hydroxylated (0001) slab of wurtzite ZnO (bridging OH: 5.6 nm⁻²), surface Zn atom (bonded to 3 O, and to N of the adsorbate; 1.1 Å below the adsorbate-free surface's top heavy atom) beside the adsorbed product of the step O-Sn(NMe2)3* + H2O → O-Sn(NMe2)2(OH)* + HNMe2 (earlier: Sn(NMe2)4 binds at O-H and loses NMe2 as HNMe2), adsorbed at an areal density of 0.92/nm² / r2SCAN ΔSCF on r2SCAN+rVV10 geometries (remark: its lab check passed, but had no case like this; the slab has an unscreened polarization field; the slab's own field lowers the top's lines by roughly 0.2 eV against the substrate's; its calibration, in a metal, may not carry over; the product may have lower forms) / binding energy Eb of the zinc 2p3/2 level with respect to the vacuum level of the surface without adsorbates (calibrated to one measured line): 1024.34 eV